Crystal & Case & Theory & Remark & sum of the infrared intensities of their stretching vibrations before the step, for light polarized along the surface normal [km/mol] \\
\hline
otherwise H-terminated Si(110) & those unreacted Si-H bonds that were held in place (8 per cell) around the step Ge2H6(g) → GeH3* + GeH3* (at two bonded surface atoms (bare Ge and bare Ge)), 1.3 nm² cell & finite-field PBEsol & not checked against measurements; each bond is taken as a local mode & 57 \\
hydroxylated monoclinic ZrO2(001) slab carrying 7.5 bridging OH groups per square nanometer & those unreacted O-H bonds that were held in place (4 per cell) around the step O-H* + SiMe3(NMe2) → O-SiMe3* + HNMe2, 1.1 nm² cell & finite-field PBEsol & not checked against measurements; each bond is taken as a local mode & 30 \\
hydrogen-terminated diamond (111) surface with one H on each surface C & those unreacted C-H bonds that were held in place (11 per cell) around the step C-H* + Hf(NMe2)4 → C-Hf(NMe2)3* + HNMe2, 0.9 nm² cell & finite-field PBEsol & not checked against measurements; each bond is taken as a local mode & 140 \\